Calculated properties

1. bare NiAl(110) surface, surface Al atom (bonded to 6 Ni and 4 Al, and to Se of the adsorbate; level with the adsorbate-free surface's top heavy atom; one of 2 alike) beside reacted H2Se (split into Se (on Al and Ni) and 2 × H (on Ni)), θ = 1.08 nm⁻²: r²SCAN ΔSCF on r²SCAN+rVV10 geometries (remark: its lab check passed, but had no case like this; its calibration, in a metal, may not carry over; other products may be lower) core-level Al 2p3/2 binding energy (from the Fermi level, calibrated to one measured line) 72.78 eV
2. the gas-phase dissociation CoO⁻ → Co⁻ + O: ωB97M-V//ωB97X-D3(BJ) (remark: not checked against measurements; unsure, as CCSD(T) disagrees; a ground state's spin is unsure) dissociation energy at 0 K 4.58 eV
3. gas-phase dissociative electron attachment e⁻ + SiMeCl3 → SiCl3 + CH3⁻: r²SCAN-D4//ωB97X-D3(BJ) (remark: not checked against measurements) thermochemical threshold energy at 0 K 3.80 eV
4. wurtzite InN (P63mc), F on N's site, charge +2, no free-carrier scattering, 1e20 defects/cm³: r²SCAN + T-matrix and Boltzmann transport (remark: this method missed its lab check on dopants that give free carriers) mean phonon-defect scattering rate from the mass change alone (0.5 THz) 3.8e-05 ns⁻¹, mean phonon-defect scattering rate from the mass change alone (1 THz) 0.00059 ns⁻¹, mean phonon-defect scattering rate from the mass change alone (1.5 THz) 0.0029 ns⁻¹, mean phonon-defect scattering rate from the mass change alone (2 THz) 0.0098 ns⁻¹, mean phonon-defect scattering rate from the mass change alone (3 THz) 0.063 ns⁻¹, mean phonon-defect scattering rate from the mass change alone (4 THz) 0.043 ns⁻¹
5. Rh (Fm-3m), in hydrostatic tension: r²SCAN (remark: run without spin, though a magnetic state lies lower at the highest stress) lowest phonon frequency (over a small supercell's wavevectors without the translations, negative if imaginary, at 6% mean linear strain) 2.30 THz, lowest phonon frequency (over a small supercell's wavevectors without the translations, negative if imaginary, at 8% mean linear strain) 1.07 THz
6. gaseous IrF2(NH2)⁺, cation of: amidodifluoroiridium: ωB97M-V//ωB97X-D3(BJ) ground-state spin multiplicity 2
7. w-aluminum nitride, B-for-Al substitution (B(Al)), net spin moment: 1 μB for charge +1, 0 μB for charge 0: HSE06 (remark: from an extrapolated curve; such values missed their lab check) relaxation energy (charge +1, from the geometry of charge 0) 1.67 eV, Huang Rhys factor (charge +1, from the geometry of charge 0) 32
8. cubic aluminum arsenide (AlAs) (F4̄3m), under uniaxial tension along [100], all other stress components relaxed: HSE06 on r²SCAN geometries (remark: on a coarse k-mesh that may miss the band edges) band gap (at r2SCAN's highest stress) 0.00 eV
9. hydroxylated monoclinic ZrO₂ (1̄11) surface with a bridging OH density of 4.5 nm⁻², acetylacetone (enol) adsorbed, surface cell area 1.33 nm²: rev-vdW-DF2//r²SCAN+rVV10 (remark: not checked against measurements) molecular adsorption energy (negative if bound) -1.02 eV
10. (2×2)-O/Ru(0001) (0.25 ML, hcp hollow), intact adsorbed tBuNH2, θ = 0.99 nm⁻²: r²SCAN on r²SCAN+rVV10 geometries work function with the adsorbate 4.17 eV
11. Ta(110) with a 1 ML pseudomorphic Mo cap: PBEsol (remark: the added element's arrangement is assumed) work function 4.52 eV
12. monoclinic ZrO₂, space group P21/c, with Ge substituted on 6.25% of the cation sublattice, coherent with the (001) plane of the polar phase at -2% biaxial strain, in its own most stable orientation, one SQS supercell (Zr₃₀Ge₂O₆₄): r²SCAN+rVV10 monoclinic angle 97.5 degrees, volume per cation site 34.09 Å³, mean in-plane stress (positive if tensile) -6.2 GPa
13. SiBr₃I_ads → SiBr₃_ads + I_ads on silicon-terminated Mo₃Si(110): harmonic transition-state theory on RPBE//rev-vdW-DF2 (remark: DFT didn't follow the whole path; the reactant is unbound in this method, so this means little) log10 of the forward rate constant in s⁻¹ (200 °C) 11.6, log10 of the forward rate constant in s⁻¹ (300 °C) 11.8, log10 of the forward rate constant in s⁻¹ (400 °C) 11.9
14. acac* + HCOOH* → Hacac* + HCOO* on Mo(111), Hacac: acetylacetone (enol), acac: acetylacetonate: harmonic transition-state theory on r²SCAN+rVV10//rev-vdW-DF2 (remark: the same calculation in rev-vdW-DF2 missed its lab check on barriers) log10 of the forward rate constant in s⁻¹ (200 °C, per site at unit coverages) 5.0, log10 of the forward rate constant in s⁻¹ (300 °C, per site at unit coverages) 6.3, log10 of the forward rate constant in s⁻¹ (400 °C, per site at unit coverages) 7.2, log10 of the backward rate constant in s⁻¹ (300 °C, per site at unit coverages) 6.4
15. free pair of neutral selenium and tantalum atoms, lowest-energy electronic solution found, vs. two non-interacting atoms: scalar-relativistic r²SCAN (remark: not checked against measurements) interaction energy (0.35 Å apart) 8522.2 eV, interaction energy (0.4 Å apart) 5791.2 eV, interaction energy (0.45 Å apart) 4074.0 eV, interaction energy (0.5 Å apart) 2929.8 eV, interaction energy (0.6 Å apart) 1538.3 eV, interaction energy (0.7 Å apart) 848.3 eV
16. a-InGaZnO₄, In atom (bonded to 6 O; 3.24 Å from the defect) at interstitial H (charge -1; as a hydroxyl; nearest metals In at 2.4 Å, Zn at 2.5 Å, Ga at 2.6 Å, Zn at 2.9 Å and In at 3.0 Å): r²SCAN (remark: not checked against measurements; a learned potential made the glass; the structure isn't a minimum in HSE06; it may ionize in a larger cell; metals trap two of the electrons, and in HSE06 such forms are almost never as stable as charge +1; without the cell's charged background, about 0.2 eV higher per unit of positive charge; with the core hole its sign may differ) initial-state In 1s binding-energy shift (relative to its element's mean in the defect-free film) -0.25 eV, initial-state In 1s binding-energy shift (relative to the same atom without the defect) 0.06 eV
17. trigonal tantalum hemicarbide (Ta₂C) (P3̄m1), Co-for-Ta substitution (Co(Ta)): RPBE on r²SCAN geometries (remark: not checked against measurements) solution energy (against bulk Co and bulk Ta) 2.51 eV
18. gas-phase silylation reaction Al(CH₃)₂Cl + Si₂H₆ → Al(SiH₃)(CH₃)Cl + SiH₃CH₃: ωB97M-V//ωB97X-D3(BJ) (remark: not checked against measurements) activation enthalpy at 298 K (from separated reactants, singlet path) 138.7 kJ/mol
19. bare Ru(0001) versus methylated amorphous SiO2 (a model of SiOCH), with 2.8 Si-CH3 and 1.4 OH per nm², initial uptake of bis(cyclopentadienyl)ruthenium after the inhibitor butanal (100 Pa; a layer with a one-molecule gap in each cell wherever it stays), precursor at 10 Pa: transition-state theory on r²SCAN+rVV10 (no better than guessing on published processes) (remark: this method missed its lab check on sticking probabilities; first steps on ideal surfaces, not a film's selectivity; one patch of a glass that a learned potential made; the slab may have a lower form; this approach missed its lab check on selectivity; uptake on Ru(0001) may be too high; uptake on SiOCH may be too low) log10 of the uptake rate on Ru(0001) over that on SiOCH (150 °C) 23.9, log10 of the uptake rate on Ru(0001) over that on SiOCH (250 °C) 19.2, log10 of the uptake rate on Ru(0001) over that on SiOCH (350 °C) 16.1
20. ZrCl₄/Si(111):H, with each top-layer Si bonded to a single H, molecular adsorption, coverage 0.87 nm⁻²: ωB97M-V//r²SCAN+rVV10 (remark: not checked against measurements) adsorption energy (negative if bound) -0.45 eV
21. alpha-Al2O3 (R-3c), vacancy of Al, charge +3, spin 2, about C1 symmetry, nucleus: Al with 6 O at 1.82 to 1.94 Å, 1.9 Å from the atom with the most spin: r²SCAN on HSE06 geometries (remark: a lower, rearranged state exists; the state is in doubt; the ground state is unsure; the isotropic part lacks core polarization) isotropic ²⁷Al hyperfine coupling a -8.53 MHz, axial ²⁷Al hyperfine coupling b (A∥ = a + 2b) -0.28 MHz
22. (0001) surface of β-Si₃N₄ with OH and NH coverages of 6.0 and 6.0 nm⁻², ordered monolayer of the silanetriol C11H26O4Si (O-H* + R-Si(OH)3 → O-Si(OH)2R* + H2O, R = 11-hydroxyundecyl), surface density 2 molecules per nm², 1 in each cell: optB88-vdW on rev-vdW-DF2 geometries (remark: not checked against measurements; the silanes aren't cross-linked) reaction energy per molecule (from the uncoated surface and the gas, negative if favourable) -2.01 eV
23. In-Zn-O in the amorphous phase (In:Zn at. ratio 1:1), Zn atom (bonded to 4 O; 2.69 Å from the defect) at interstitial H (charge -1; as a hydroxyl; nearest metals In at 2.6 Å, Zn at 2.6 Å, In at 2.6 Å, Zn at 2.7 Å and In at 2.9 Å): r²SCAN (remark: not checked against measurements; a learned potential made the glass; it may ionize in a larger cell; metals trap two of the electrons, and in HSE06 such forms are almost never as stable as charge +1; without the cell's charged background, about 0.2 eV higher per unit of positive charge; with the core hole its sign may differ) initial-state Zn 1s binding-energy shift (relative to its element's mean in the defect-free film) 0.19 eV, initial-state Zn 1s binding-energy shift (relative to the same atom without the defect) 0.08 eV
24. Ca-doped m-HfO₂ (P21/c), 3.12 cat% Ca, with 1.56% compensating O vacancies, coherent with the (111) plane of the polar phase at -1% biaxial strain, in its own most stable orientation, one SQS supercell (Hf₃₁CaO₆₃): PBEsol (remark: not checked against measurements; the monoclinic phase is strongly distorted) shortest edge of the pseudocubic cell 5.042 Å, middle edge of the pseudocubic cell 5.152 Å, longest edge of the pseudocubic cell 5.367 Å
25. ZrN (Fm-3m), H trapped at a vacancy of Zr, H next to 1 N, including the vacancy's formation, H taken from H2 gas, removed Zr referred to the pure element: RPBE on rescaled r²SCAN geometries (remark: not checked against measurements) solution energy (without zero-point energy) 3.09 eV, solution energy (with zero-point energy from r2SCAN) 3.23 eV
26. cubic Os₃Sn₇ (Im3̄m), at the r2SCAN equilibrium geometry: HSE06 ballistic conductance per area (across the (001) plane) 0.313 ×10¹⁵ S/m², ballistic conductance per area (across the (110) plane) 0.311 ×10¹⁵ S/m², ballistic conductance per area (across the (111) plane) 0.314 ×10¹⁵ S/m²
27. In-Ga-Zn oxide (amorphous, 1:1:4 metal atomic ratio), Zn atom (with a share of the trapped electrons; neighbours O at 2.01, 2.02 and 2.04 Å; nearest metal Zn at 2.55 Å; 1.87 Å from the defect) at an O vacancy (charge 0; the missing O was bonded to 4 Zn; nearest metals Zn at 1.7 Å, Zn at 1.9 Å, Zn at 1.9 Å, Zn at 3.0 Å and In at 3.4 Å): LAK on r²SCAN geometries (remark: such values missed their lab check; a learned potential made the glass) quadrupole coupling C_Q of ⁶⁷Zn -11.1 MHz, field-gradient asymmetry η 0.30
28. wurtzite beryllium oxide, interstitial F (Fᵢ), charge state -1: PBEsol distance from F to Be (the 3 nearest Be) 1.59 Å, stretching force constant between F and Be (the 3 nearest Be) 6.1 eV/Å², distance from F to O (the 6 nearest O) 2.10 Å, stretching force constant between F and O (the 6 nearest O) 12.0 eV/Å²
29. Al substituting for W at the coincidence interface of tetragonal WSi₂(110) with Ti-terminated TiN(111), solute on an W site, 3.4 Å from the interface, 0.71 nm²/solute, 4:9 matched surface cells, rotated 0.2°, TiN strained by 1.2%/0.4%: r²SCAN (remark: not checked against measurements; an idealized interface, with no sites tried inside the TiN) segregation energy from a substitutional site in bulk WSi2 (negative if bound) -0.82 eV
30. monoclinic hafnium oxide (P2₁/c), Fe-for-Hf substitution (Fe(Hf)), net spin moment: 5 μB for charge +1, 4 μB for charge 0: HSE06 (remark: the spin is unsure; such energies were too low in their lab check) vertical emission energy if radiative (electron capture at charge +1) 3.79 eV
31. gas-phase dissociative ionization e⁻ + CF3OO → CF3O⁺ (much stretched) + O + 2 e⁻, parent molecule: trifluoromethylperoxyl radical: CCSD(T)//ωB97X-D3(BJ) (remark: not checked against measurements; DFT may falsely share the charge between the ion's pieces) thermochemical threshold energy at 0 K 15.35 eV
32. gaseous Al(nBu)Cl2, name: butyldichloroaluminium: ωB97M-V without VV10//ωB97X-D3(BJ) dipole moment 3.04 D